DFT results

CoPtF6 in No. 148 was studied in r²SCAN, where its highest spin magnetic moment among all atomic sites equals 2.689 Bohr magnetons.
An atomically thin sheet of MnCr2O8 in No. 147 (1L nanosheet) was studied in r²SCAN, where its highest spin magnetic moment among all atomic sites equals 2.522 Bohr magnetons.
Within PBEsol, the (010) facet of Na2US3 in No. 12 (film thickness 5.9 Å) is found to have a highest spin magnetic moment among all atomic sites of 1.747 Bohr magnetons.
Li2MnBr2Cl2 in No. 25 was studied in HSE06, where its highest spin magnetic moment among all atomic sites equals 4.616 Bohr magnetons.
The (100) facet of MnAg3S4 in No. 121 (film thickness 5.6 Å) was studied in HSE06, where its highest spin magnetic moment among all atomic sites equals 3.095 Bohr magnetons.
Within TASK, Gd5V2O12 in No. 5 is found to have a highest spin magnetic moment among all atomic sites of 6.750 Bohr magnetons.
The (010) facet of Sc2V2O7 in No. 12 (film thickness 8.9 Å) was studied in r2SCAN+D3(BJ), where its highest spin magnetic moment among all atomic sites equals 0.819 Bohr magnetons.
Within r²SCAN, a gallium substitutional on beryllium in strontium tetrafluoroberyllate (SrBeF4) in No. 14 (site fraction 1/8) (remark: doubtful: two programs disagree under PBEsol) is found to have a highest spin magnetic moment among all atomic sites of 0.165 Bohr magnetons.
Within rVV10, an atomically thin sheet of ordered CrSeCl0.5I0.5 in No. 25 (number of layers: 2) is found to have a highest spin magnetic moment among all atomic sites of 2.921 Bohr magnetons.
Within r²SCAN, potassium chromite (KCrO2) in No. 194 (remark: not the ground state) is found to have a highest spin magnetic moment among all atomic sites of 2.631 Bohr magnetons.
Within optPBE-vdW, a (11-20)-cut slab of potassium hexafluoroiridate(V) (KIrF6) (roughly 8 angstroms thick, using the ordered phase's crystallographic axes) is found to have a highest spin magnetic moment among all atomic sites of 1.244 Bohr magnetons.
Sc2CuS2Te2O14 in No. 2 was studied in PBEsol, where its highest spin magnetic moment among all atomic sites equals 0.597 Bohr magnetons.
Within r2SCAN-L, Sn substituting for Al in β-Al2TiO5 in Cmcm (1 in 12) is found to have a highest spin magnetic moment among all atomic sites of 0.290 Bohr magnetons.
Within mTASK, a neutral magnesium-on-vanadium antisite in Mg2VO3 in No. 12 (48-atom supercell) is found to have a highest spin magnetic moment among all atomic sites of 2.692 Bohr magnetons.
The (11-20) surface of hexagonal Gd2O2S in P-3m1 (7.6 Å film) was studied in PBEsol, where its highest spin magnetic moment among all atomic sites equals 6.829 Bohr magnetons.
K2TlFeO4 in I-4 was studied in PBEsol+SOC (remark: not the ground state), where its highest spin magnetic moment among all atomic sites equals 3.755 Bohr magnetons and its maximum absolute local orbital moment equals 0.011 Bohr magnetons.